First-principles data

formula  symmetry  case  theory  remark  result
Nb5AlSn2  I4/mcm  -  r²SCAN  -  atomic volume 18.5 Å3/atom
LaZrSbO6  P312  (11-22) surface  G0W0@r²SCAN, with the vacuum from r²SCAN  about 0.5 eV more on a face of like energy  depth of the G0W0 conduction band minimum below the vacuum level at the most stable surface 2.38 eV; G₀W₀ ionization energy (IE) of the lowest-energy facet 8.12 eV